Relaxed structures from a DFT study of an O vacancy near the interface of orthorhombic HfO2(100) on amorphous SiO2

They can include metastable forms and reference structures, such as a clean host or a free molecule. Learned potentials proposed many of the starting structures, and made any amorphous part.

A periodic cell (Hf50O173Si37, charge -2), relaxed in r2SCAN:
260
Lattice="11.2608 0 0 0.0512 11.2991 0 0 0 25.829" pbc="T T T"
O 11.168 10.204 0.028
O 6.726 1.021 0.118
O 9.604 7.966 0.051
O 2.829 6.006 0.203
O 4.905 7.614 0.215
O 9.275 1.89 0.293
O 0.302 6.754 0.327
O 7.212 8.799 0.276
O 2.449 10.918 0.387
O 4.827 4.118 0.489
Hf 2.406 1.865 0.944
Hf 1.029 4.917 0.932
Hf 9.012 4.13 0.991
Hf 3.535 9.321 1.144
Hf 11.238 8.564 1.209
Hf 4.585 5.876 1.312
Hf 6.831 10.651 1.268
Hf 10.434 0.611 1.448
Hf 5.878 2.744 1.363
Hf 8.163 7.338 1.474
O 4.229 1.526 1.728
O 8.785 10.69 1.738
O 10.814 3.692 1.832
O 1.848 8.382 1.888
O 6.501 6.136 1.951
O 1.994 3.43 2.313
O 0.975 1.093 2.444
O 7.665 3.294 2.417
O 5.307 10.061 2.39
O 8.837 5.586 2.578
O 9.883 7.892 2.578
O 6.488 0.981 2.696
O 4.153 7.897 2.662
O 11.015 10.188 2.679
O 3.336 5.556 2.79
O 0.736 6.074 2.945
O 7.468 8.69 2.97
O 3.023 10.617 3.003
O 9.776 1.596 3.11
O 5.298 3.771 3.121
Hf 4.61 0.512 3.581
Hf 0.285 2.849 3.589
Hf 2.429 7.265 3.623
Hf 9.253 9.662 3.721
Hf 6.859 5.035 3.79
Hf 7.931 1.805 4.012
Hf 10.258 6.225 4.02
Hf 5.631 8.617 3.987
Hf 1.29 10.843 3.997
Hf 3.496 4.008 4.182
O 3.377 1.888 4.353
O 10.246 4.186 4.494
O 5.893 6.652 4.525
O 1.257 8.738 4.494
O 8.067 11.061 4.526
O 0.512 1.29 5.012
O 9.531 8.056 5.041
O 5.037 10.345 5.032
O 7.307 3.493 5.076
O 1.551 3.585 5.113
O 6.093 1.32 5.248
O 2.79 5.798 5.185
O 8.417 5.784 5.241
O 10.68 10.328 5.245
O 3.925 8.063 5.252
O 0.2 6.484 5.712
O 6.95 8.854 5.701
O 2.449 11.028 5.727
O 9.134 1.987 5.768
Hf 2.36 1.888 6.227
Hf 4.602 6.309 6.22
Hf 0.095 8.574 6.235
Hf 9.055 4.044 6.297
Hf 6.825 10.925 6.278
Hf 5.602 2.96 6.526
Hf 10.373 0.632 6.585
Hf 1.423 5.079 6.648
Hf 8.088 7.42 6.568
Hf 3.643 9.658 6.616
O 6.407 6.262 7.142
O 1.917 8.505 7.125
O 4.129 1.567 7.169
O 10.897 3.946 7.161
O 8.657 10.787 7.155
O 0.862 1.153 7.592
O 9.875 7.94 7.621
O 5.426 10.194 7.649
O 7.614 3.454 7.74
O 3.188 5.655 7.73
O 8.762 5.683 7.828
O 11.024 10.171 7.789
O 6.532 1.133 7.933
O 1.977 3.384 7.935
O 4.263 7.978 7.881
O 5.206 3.947 8.342
O 0.78 6.234 8.338
O 9.747 1.726 8.426
O 7.522 8.527 8.358
O 3.088 10.724 8.408
Hf 9.204 9.719 8.838
Hf 4.752 0.634 8.922
Hf 0.177 2.872 8.914
Hf 6.946 5.198 8.859
Hf 2.512 7.41 8.85
Hf 10.186 6.414 9.148
Hf 1.23 10.808 9.107
Hf 7.885 1.944 9.275
Hf 3.407 4.06 9.314
Hf 5.693 8.67 9.265
O 1.219 8.739 9.649
O 5.674 6.564 9.69
O 10.282 4.342 9.815
O 8.243 11.216 9.949
O 3.521 1.955 9.953
O 0.632 1.228 10.103
O 9.575 8.151 10.217
O 5.152 10.423 10.246
O 2.716 5.834 10.262
O 10.678 10.355 10.322
O 7.256 3.717 10.398
O 8.383 5.963 10.372
O 6.161 1.461 10.583
O 1.6 3.545 10.607
O 3.879 8.174 10.55
O 4.63 4.285 11.029
O 11.267 6.556 11.009
O 6.976 8.914 10.982
O 9.108 2.215 11.132
O 2.266 10.825 11.109
Hf 4.464 6.386 11.421
Hf 0.141 8.655 11.401
Hf 2.185 1.568 11.465
Hf 9.017 4.267 11.453
Hf 9.953 0.429 11.627
Hf 6.735 10.933 11.62
Hf 1.238 5.269 11.82
Hf 8.224 7.538 11.812
Hf 5.907 3.048 12.056
O 6.381 6.32 12.154
Hf 3.36 9.483 12.25
O 1.82 8.233 12.304
O 10.818 3.992 12.495
O 0.289 1.483 12.598
O 8.459 11.049 12.57
O 3.015 5.796 12.813
O 3.484 1.029 12.928
O 9.884 8.166 12.866
O 10.979 10.308 12.9
O 8.783 5.785 12.964
O 5.182 10.357 13.047
O 6.104 1.27 13.09
O 1.909 3.285 13.23
O 7.468 3.776 13.208
O 4.626 7.708 13.168
Si 0.296 2.878 13.38
O 4.56 3.429 13.571
Si 6.107 7.191 13.562
O 7.305 8.223 13.554
Si 4.801 0.518 13.728
O 0.802 5.847 13.762
Si 10.327 9.277 13.979
Si 7.82 5.125 14.11
O 2.75 9.864 14.155
Si 3.173 3.512 14.344
Si 2.285 6.117 14.293
O 6.489 5.97 14.615
O 0.329 8.736 14.822
O 11.038 2.71 14.859
Si 1.914 8.922 15.137
O 9.197 9.612 15.101
O 2.891 4.878 15.157
O 2.554 7.429 15.174
O 4.777 0.686 15.365
O 2.846 2.346 15.439
O 8.713 4.96 15.455
O 0.402 0.302 15.953
Si 11.052 1.773 16.166
Si 4.095 1.83 16.316
O 9.502 7.348 16.416
O 5.023 3.171 16.501
O 9.493 1.569 16.561
Si 9.205 8.94 16.585
Si 9.401 5.761 16.687
O 1.84 9.518 16.674
O 10.797 5.013 17.047
Si 0.6 10.453 17.113
O 7.472 3.094 17.242
O 0.56 2.62 17.314
O 7.778 9.139 17.398
O 10.444 9.664 17.37
Si 6.016 3.597 17.698
O 3.684 1.385 17.832
Si 8.655 2.172 17.796
Si 11.045 3.8 18.106
O 6.075 5.168 18.12
O 8.614 5.569 18.076
O 0.93 11.273 18.478
O 7.995 0.957 18.621
O 9.68 3.089 18.666
Si 7.056 8.903 18.86
O 5.564 2.754 19.001
Si 7.323 5.806 18.977
O 5.437 9.025 19.148
Si 4.258 1.85 19.295
O 7.306 7.376 19.28
O 0.642 4.3 19.352
O 1.238 6.88 19.678
Si 8.402 0.101 19.925
O 7.757 9.947 19.878
Si 0.321 10.921 19.932
O 10.032 11.267 19.981
O 4.732 0.549 20.103
O 0.502 9.338 20.064
O 3.288 2.666 20.326
O 7.461 5.061 20.398
Si 1.134 5.419 20.376
O 3.049 8.715 20.381
Si 1.515 8.213 20.564
Si 4.66 8.762 20.577
O 2.615 5.095 20.896
O 0.972 0.438 21.113
O 5.068 4.368 21.139
O 7.967 0.92 21.221
O 5.145 7.412 21.329
Si 3.561 3.901 21.382
Si 4.686 0.175 21.685
Si 6.559 4.623 21.666
O 0.163 5.506 21.67
O 5.058 9.903 21.66
O 1.051 7.92 22.089
O 7.191 3.266 22.239
O 3.252 0.433 22.31
Si 7.231 1.672 22.414
Si 1.683 0.661 22.535
O 5.745 1.052 22.53
O 6.462 5.765 22.809
Si 0.426 6.609 22.845
Si 5.415 7.007 22.888
O 3.386 3.655 22.972
O 1.387 2.15 23.087
O 4.043 6.654 23.643
O 1.24 10.888 23.648
O 8.102 1.413 23.75
O 10.321 6.776 23.677
O 6.123 8.212 23.725
O 1.59 6.193 23.86
Si 2.502 2.852 24.086
Si 2.79 6.947 24.684
O 3.304 1.741 24.909
O 2.622 8.479 25.144
Si 5.837 8.658 25.244
Si 1.149 11.057 25.245
Si 7.911 1.899 25.263
Si 10.091 6.431 25.274
O 1.841 3.595 25.403
O 10.57 4.779 25.488
O 7.385 3.389 25.609
O 5.174 10.084 25.621
O 0.59 1.231 25.746
O 8.532 5.888 25.802

A periodic cell (Hf50O173Si37, charge +2), relaxed in r2SCAN:
260
Lattice="11.2608 0 0 0.0512 11.2991 0 0 0 25.829" pbc="T T T"
O 11.123 10.366 0.017
O 6.667 1.147 0.113
O 9.241 1.984 0.293
O 4.922 7.649 0.296
O 7.21 8.906 0.272
O 2.438 11.022 0.346
O 0.234 6.835 0.361
O 4.841 4.329 0.501
O 2.838 6.11 0.455
Hf 1.011 5 0.808
Hf 2.417 1.951 0.89
Hf 9.054 4.182 0.885
Hf 3.535 9.382 1.046
Hf 11.201 8.698 1.129
Hf 6.815 10.755 1.217
Hf 5.892 2.907 1.283
Hf 10.433 0.732 1.435
Hf 8.198 7.478 1.387
Hf 4.601 5.969 1.574
O 8.757 10.798 1.741
O 10.842 3.769 1.808
O 6.576 6.291 1.899
O 1.793 8.552 1.879
O 4.161 1.888 1.965
O 2.038 3.58 2.319
O 7.68 3.403 2.37
O 5.329 10.124 2.38
O 0.971 1.241 2.455
O 8.909 5.662 2.546
O 9.894 8.009 2.528
O 4.095 7.976 2.616
O 6.446 1.097 2.668
O 11.006 10.316 2.658
O 0.752 6.191 2.885
O 5.371 4.14 2.971
O 7.483 8.711 2.99
O 3.011 10.751 2.988
O 9.772 1.73 3.126
O 3.351 5.717 3.34
Hf 2.292 7.486 3.53
Hf 4.632 0.5 3.593
Hf 0.286 2.979 3.582
Hf 7.133 5.171 3.619
Hf 9.252 9.753 3.693
Hf 3.552 3.772 3.811
Hf 5.642 8.586 3.938
Hf 7.907 1.852 3.981
Hf 10.304 6.363 3.973
Hf 1.273 10.991 3.981
O 3.421 1.847 4.526
O 5.888 6.572 4.452
O 1.242 8.925 4.498
O 8.016 11.11 4.492
O 10.376 4.326 4.573
O 0.51 1.463 5.039
O 7.25 3.608 5.014
O 9.573 8.133 5.023
O 4.992 10.29 5.004
O 1.805 3.744 5.129
O 8.482 5.856 5.182
O 3.815 7.951 5.198
O 10.649 10.465 5.226
O 6.075 1.328 5.269
O 4.585 4.281 5.603
O 0.414 6.633 5.561
O 9.065 2.052 5.747
O 6.912 8.828 5.666
O 2.4 11.09 5.763
Hf 4.655 6.318 6.201
Hf 0.06 8.718 6.237
Hf 2.262 1.87 6.311
Hf 8.991 4.091 6.283
Hf 6.804 10.889 6.264
Hf 10.293 0.703 6.624
Hf 5.769 2.9 6.646
Hf 1.131 5.074 6.647
Hf 8.094 7.448 6.572
Hf 3.589 9.632 6.587
O 6.43 6.218 7.077
O 1.869 8.603 7.132
O 8.614 10.803 7.135
O 4.066 1.808 7.244
O 10.806 3.874 7.185
O 2.921 5.852 7.155
O 0.823 1.163 7.607
O 9.882 7.93 7.59
O 5.375 10.204 7.621
O 7.543 3.436 7.681
O 8.744 5.66 7.803
O 4.269 7.917 7.793
O 10.964 10.214 7.786
O 6.461 1.171 7.907
O 1.942 3.44 7.928
O 5.146 4.059 8.332
O 0.689 6.205 8.319
O 7.492 8.517 8.305
O 9.705 1.72 8.437
O 3.063 10.76 8.36
Hf 2.463 7.351 8.761
Hf 4.723 0.576 8.942
Hf 6.929 5.191 8.898
Hf 9.169 9.702 8.856
Hf 0.168 2.837 8.992
Hf 1.214 10.737 9.138
Hf 10.13 6.404 9.191
Hf 7.868 1.882 9.34
Hf 5.654 8.637 9.266
Hf 3.425 3.829 9.409
O 5.687 6.56 9.64
O 1.183 8.676 9.609
O 10.279 4.312 9.844
O 8.17 11.173 9.901
O 3.482 1.845 10.012
O 2.762 5.707 10.046
O 0.588 1.167 10.114
O 9.528 8.127 10.203
O 5.088 10.381 10.246
O 10.639 10.311 10.327
O 7.253 3.67 10.359
O 8.362 5.92 10.372
O 3.829 8.102 10.446
O 6.124 1.408 10.579
O 1.579 3.449 10.633
O 6.935 8.869 10.934
O 4.639 4.21 11.027
O 11.25 6.52 10.991
O 9.074 2.15 11.139
O 2.198 10.74 11.106
Hf 4.419 6.325 11.352
Hf 0.127 8.61 11.418
Hf 8.982 4.216 11.488
Hf 2.122 1.46 11.557
Hf 6.687 10.868 11.644
Hf 9.951 0.365 11.675
Hf 1.168 5.189 11.817
Hf 8.185 7.504 11.832
Hf 5.892 2.98 12.122
O 6.326 6.268 12.103
O 1.813 8.153 12.257
Hf 3.345 9.408 12.273
O 10.785 3.914 12.522
O 8.428 10.961 12.535
O 0.253 1.425 12.637
O 2.966 5.724 12.714
O 3.465 0.912 12.936
O 9.86 8.116 12.852
O 10.962 10.239 12.91
O 8.736 5.744 12.952
O 6.078 1.19 13.095
O 4.569 7.651 13.084
O 5.178 10.276 13.058
O 1.888 3.194 13.243
O 7.466 3.728 13.2
Si 0.271 2.82 13.446
Si 6.046 7.124 13.523
O 7.233 8.176 13.515
O 4.528 3.338 13.552
O 0.79 5.769 13.73
Si 4.785 0.427 13.767
Si 10.319 9.199 14.005
Si 7.794 5.085 14.131
O 2.722 9.798 14.126
Si 2.283 6.052 14.242
Si 3.155 3.427 14.364
O 6.432 5.911 14.57
O 0.34 8.629 14.783
O 11.051 2.636 14.923
O 2.905 4.83 15.102
O 2.58 7.363 15.099
Si 1.911 8.841 15.132
O 9.203 9.542 15.121
O 4.762 0.617 15.384
O 2.846 2.278 15.459
O 8.689 4.927 15.453
O 0.45 0.237 16.023
Si 11.075 1.697 16.248
Si 4.098 1.77 16.353
O 9.527 7.284 16.397
O 5.026 3.111 16.51
O 9.515 1.479 16.612
Si 9.228 8.869 16.62
Si 9.414 5.703 16.696
O 1.861 9.414 16.657
O 10.797 4.923 17.024
O 7.482 3.025 17.223
Si 0.647 10.358 17.157
O 0.574 2.555 17.39
O 7.812 9.07 17.431
O 10.487 9.573 17.386
Si 6.036 3.53 17.71
Si 8.654 2.111 17.822
O 3.68 1.321 17.855
Si 11.034 3.755 18.142
O 8.635 5.525 18.082
O 6.106 5.094 18.151
O 1.04 11.091 18.542
O 7.975 0.912 18.654
O 9.667 3.045 18.688
Si 7.1 8.845 18.904
O 5.585 2.67 19.002
Si 7.353 5.748 19
O 5.487 8.986 19.202
Si 4.274 1.782 19.311
O 7.322 7.313 19.318
O 0.602 4.314 19.385
O 1.191 6.897 19.762
Si 8.446 0.049 19.931
O 7.829 9.883 19.909
O 10.084 11.269 19.921
Si 0.363 10.895 19.994
O 4.727 0.478 20.125
O 3.323 2.617 20.35
O 7.535 5.018 20.426
Si 1.168 5.405 20.396
O 3.083 8.708 20.358
O 0.511 9.348 20.374
Si 4.686 8.723 20.608
Si 1.578 8.196 20.659
O 2.687 5.087 20.811
O 0.996 0.543 21.101
O 5.132 4.343 21.092
O 8.038 0.852 21.252
Si 3.623 3.9 21.326
O 5.1 7.361 21.397
Si 4.712 0.122 21.706
Si 6.606 4.584 21.668
O 5.074 9.85 21.715
O 0.317 5.419 21.787
O 1.331 7.8 22.221
O 7.217 3.221 22.261
O 3.288 0.402 22.369
Si 7.263 1.626 22.393
Si 1.724 0.699 22.51
O 5.78 1.006 22.537
O 6.467 5.704 22.84
O 3.465 3.715 22.946
Si 0.573 6.545 22.921
Si 5.423 6.942 22.929
O 1.491 2.171 23.142
O 10.419 6.837 23.65
O 1.211 10.951 23.634
O 8.117 1.387 23.764
O 4.079 6.601 23.775
O 6.138 8.155 23.769
Si 2.623 2.912 24.062
O 1.612 6.118 24.101
Si 2.858 6.925 24.807
O 3.45 1.864 24.979
Si 7.888 1.965 25.217
Si 10.096 6.528 25.211
O 2.643 8.482 25.199
Si 5.831 8.665 25.246
Si 1.12 11.182 25.205
O 1.918 3.645 25.401
O 10.577 4.837 25.415
O 7.386 3.477 25.554
O 5.156 10.109 25.594
O 0.592 1.358 25.748
O 8.569 5.98 25.786
O 9.6 8.094 25.782

A periodic cell (Hf50O173Si37, charge -1, net moment 1 μB), relaxed in r2SCAN:
260
Lattice="11.2608 0 0 0.0512 11.2991 0 0 0 25.829" pbc="T T T"
O 9.621 7.975 0.028
O 11.16 10.217 0.03
O 6.707 1.055 0.129
O 2.844 6.011 0.196
O 4.907 7.633 0.222
O 9.266 1.9 0.299
O 0.312 6.754 0.337
O 7.216 8.822 0.277
O 2.444 10.918 0.39
O 4.83 4.13 0.471
Hf 2.405 1.856 0.944
Hf 1.055 4.927 0.941
Hf 9.037 4.122 0.97
Hf 3.533 9.309 1.123
Hf 11.246 8.572 1.197
Hf 4.593 5.88 1.312
Hf 6.814 10.676 1.258
Hf 10.427 0.611 1.442
Hf 5.873 2.77 1.367
Hf 8.178 7.365 1.439
O 8.765 10.691 1.741
O 4.228 1.555 1.756
O 10.829 3.695 1.839
O 6.525 6.163 1.904
O 1.848 8.393 1.899
O 0.962 1.091 2.448
O 7.67 3.305 2.417
O 2.002 3.414 2.357
O 5.317 10.05 2.397
O 8.83 5.588 2.589
O 9.892 7.891 2.565
O 6.476 0.997 2.709
O 3.279 5.558 2.745
O 4.15 7.886 2.658
O 11.005 10.188 2.675
O 0.733 6.081 2.955
O 7.478 8.643 2.996
O 3.023 10.636 3.008
O 9.768 1.601 3.114
O 5.303 3.885 3.099
Hf 4.604 0.503 3.591
Hf 0.275 2.846 3.596
Hf 2.426 7.274 3.627
Hf 6.973 5.072 3.704
Hf 9.248 9.658 3.716
Hf 7.924 1.804 4.015
Hf 10.267 6.248 4.018
Hf 5.633 8.579 3.977
Hf 1.279 10.84 3.988
Hf 3.464 4.026 4.114
O 3.425 1.922 4.392
O 10.254 4.198 4.5
O 5.824 6.553 4.495
O 1.253 8.744 4.499
O 8.062 11.051 4.525
O 0.51 1.287 5.015
O 9.536 8.063 5.045
O 5.045 10.326 5.024
O 7.28 3.525 5.058
O 1.578 3.57 5.14
O 2.796 5.781 5.167
O 8.421 5.798 5.224
O 3.919 8.058 5.247
O 10.676 10.334 5.245
O 6.119 1.31 5.276
O 0.199 6.494 5.714
O 6.93 8.812 5.696
O 2.459 11.042 5.718
O 9.123 2 5.764
Hf 2.336 1.861 6.238
Hf 0.086 8.588 6.244
Hf 9.057 4.054 6.289
Hf 4.583 6.325 6.26
Hf 6.823 10.892 6.276
Hf 10.354 0.632 6.588
Hf 5.713 2.927 6.588
Hf 8.092 7.411 6.58
Hf 3.639 9.652 6.609
Hf 1.396 5.094 6.652
O 6.412 6.236 7.123
O 1.915 8.508 7.126
O 4.13 1.631 7.175
O 10.895 3.949 7.157
O 8.65 10.781 7.154
O 0.851 1.146 7.586
O 9.876 7.93 7.626
O 5.412 10.193 7.646
O 7.582 3.439 7.7
O 3.17 5.642 7.711
O 8.759 5.664 7.825
O 11.013 10.173 7.792
O 6.519 1.135 7.937
O 1.982 3.379 7.919
O 4.265 7.958 7.863
O 0.774 6.229 8.341
O 7.514 8.523 8.349
O 9.739 1.736 8.419
O 5.205 3.945 8.364
O 3.079 10.741 8.391
Hf 9.199 9.71 8.848
Hf 4.739 0.634 8.929
Hf 0.179 2.87 8.917
Hf 6.934 5.196 8.871
Hf 2.506 7.406 8.857
Hf 1.225 10.799 9.117
Hf 10.179 6.405 9.158
Hf 7.888 1.926 9.295
Hf 3.403 4.043 9.328
Hf 5.687 8.669 9.272
O 1.211 8.733 9.643
O 5.672 6.564 9.679
O 10.277 4.332 9.813
O 8.234 11.212 9.94
O 3.513 1.95 9.959
O 0.624 1.224 10.098
O 9.568 8.145 10.217
O 5.138 10.422 10.245
O 2.713 5.824 10.253
O 10.67 10.349 10.327
O 7.262 3.705 10.381
O 8.377 5.956 10.371
O 3.872 8.168 10.531
O 6.154 1.454 10.586
O 1.594 3.537 10.602
O 4.631 4.284 11.029
O 11.261 6.548 11.008
O 6.97 8.911 10.969
O 9.102 2.203 11.135
O 2.254 10.817 11.104
Hf 4.454 6.382 11.421
Hf 0.136 8.647 11.409
Hf 2.174 1.557 11.477
Hf 9.011 4.26 11.459
Hf 9.953 0.419 11.64
Hf 6.723 10.926 11.63
Hf 1.232 5.261 11.827
Hf 8.218 7.534 11.817
Hf 5.899 3.041 12.068
O 6.372 6.323 12.145
O 1.822 8.22 12.29
Hf 3.355 9.479 12.259
O 10.813 3.983 12.495
O 0.286 1.477 12.598
O 8.451 11.035 12.564
O 3.013 5.788 12.81
O 3.48 1.008 12.924
O 9.88 8.16 12.866
O 10.978 10.297 12.904
O 8.774 5.781 12.96
O 6.097 1.262 13.093
O 5.182 10.349 13.051
O 1.903 3.275 13.23
O 7.463 3.776 13.199
O 4.617 7.71 13.154
Si 0.288 2.87 13.388
O 7.294 8.226 13.544
O 4.549 3.415 13.565
Si 6.098 7.191 13.556
Si 4.796 0.508 13.738
O 0.801 5.84 13.761
Si 10.326 9.266 13.987
Si 7.813 5.124 14.113
O 2.741 9.855 14.149
Si 3.166 3.5 14.35
Si 2.285 6.108 14.295
O 6.477 5.968 14.604
O 0.333 8.715 14.815
O 11.024 2.695 14.861
Si 1.912 8.912 15.142
O 9.199 9.607 15.104
O 2.889 4.87 15.156
O 2.561 7.423 15.168
O 4.769 0.677 15.37
O 2.842 2.333 15.438
O 8.705 4.959 15.452
O 0.399 0.294 15.958
Si 11.043 1.762 16.176
Si 4.09 1.823 16.325
O 9.499 7.344 16.409
O 5.019 3.165 16.498
O 9.486 1.557 16.573
Si 9.206 8.935 16.592
Si 9.398 5.758 16.688
O 1.842 9.511 16.671
O 10.793 5.006 17.038
Si 0.604 10.447 17.12
O 7.467 3.093 17.24
O 0.556 2.615 17.313
O 7.782 9.14 17.4
O 10.451 9.652 17.373
Si 6.012 3.597 17.697
O 3.677 1.384 17.839
Si 8.648 2.173 17.804
Si 11.043 3.798 18.104
O 6.072 5.169 18.114
O 8.611 5.569 18.074
O 0.945 11.261 18.483
O 7.979 0.968 18.635
O 9.678 3.091 18.666
Si 7.059 8.905 18.864
O 5.554 2.76 19.001
Si 7.319 5.806 18.975
O 5.441 9.036 19.15
Si 4.253 1.852 19.3
O 0.648 4.304 19.342
O 7.302 7.376 19.28
O 1.241 6.886 19.677
Si 8.403 0.102 19.928
O 7.766 9.945 19.882
Si 0.323 10.925 19.936
O 10.036 11.279 19.96
O 4.731 0.551 20.107
O 0.498 9.344 20.092
O 3.285 2.664 20.337
O 7.458 5.059 20.394
Si 1.141 5.421 20.367
O 3.053 8.722 20.376
Si 1.521 8.217 20.565
Si 4.663 8.771 20.575
O 2.619 5.098 20.898
O 0.963 0.455 21.117
O 7.979 0.909 21.235
O 5.069 4.365 21.15
O 5.151 7.419 21.327
Si 3.561 3.902 21.387
Si 4.685 0.179 21.688
Si 6.563 4.622 21.665
O 0.169 5.502 21.663
O 5.053 9.906 21.668
O 1.076 7.911 22.096
O 7.199 3.266 22.242
O 3.251 0.442 22.316
Si 7.232 1.672 22.412
Si 1.682 0.669 22.534
O 5.744 1.057 22.532
O 6.468 5.767 22.809
Si 0.44 6.601 22.835
Si 5.425 7.012 22.88
O 3.385 3.662 22.983
O 1.388 2.151 23.108
O 4.051 6.669 23.642
O 1.239 10.892 23.648
O 10.335 6.768 23.673
O 6.135 8.213 23.728
O 8.094 1.414 23.758
O 1.593 6.183 23.867
Si 2.511 2.852 24.095
Si 2.795 6.946 24.673
O 3.31 1.739 24.924
O 2.617 8.476 25.152
Si 5.841 8.668 25.239
Si 1.145 11.065 25.24
Si 7.901 1.915 25.26
Si 10.115 6.43 25.265
O 1.859 3.588 25.432
O 10.598 4.775 25.492
O 7.391 3.41 25.612
O 5.177 10.095 25.617
O 0.586 1.236 25.752
O 8.563 5.889 25.807
